Calculated properties

- Br2Cl4K2Os (No. 12): HSE calculated minimum direct band gap 1.51 eV
- C16H17N3O3 (P-1): HSE calculated minimum direct band gap 4.56 eV, calculated Eg (with SOC) 4.53 eV
- Br2Cl4OsRb2 (No. 69): HSE calculated minimum direct band gap 1.50 eV
- Zr(C2O4)(OH)2 (C2/c): HSE calculated minimum direct band gap 5.30 eV, calculated Eg (with SOC) 5.07 eV
- CuMgScS3 (P21/m): HSE calculated minimum direct band gap 1.49 eV, calculated Eg (with SOC) 1.47 eV
- LiAc3Ru2O9 (P-3m1): HSE calculated minimum direct band gap 1.06 eV
- Zr2MoO4(PO4)2 (Pbcn): r²SCAN calculated minimum direct band gap 3.64 eV
- F6HgSi (No. 148): HSE calculated minimum direct band gap 5.54 eV, calculated Eg (with SOC) 5.17 eV, calculated smallest direct gap including spin–orbit coupling (SOC) 5.42 eV
- C19H14Cl3N2ORh (No. 2): r2SCAN+rVV10 calculated minimum direct band gap 2.05 eV
- Cl3FSn2 (No. 12): HSE calculated minimum direct band gap 3.48 eV, calculated Eg (with SOC) 3.24 eV, calculated smallest direct gap including spin–orbit coupling (SOC) 3.45 eV
- Pb2PtNpO6 (C2/m): HSE calculated minimum direct band gap 2.17 eV
- Cl8MnNp2 (No. 12): HSE calculated minimum direct band gap 3.36 eV